Computed values

[r2SCAN meta-GGA] polar orthorhombic (Pca21) Hf0.5Zr0.5O2 with Zn on 6.25% of the cation sites and W on 6.25% of the cation sites, stress-free, one quasi-random Hf14Zr14Zn2W2O64 cell (remark: not checked against measurements): mean optical permittivity = 4.99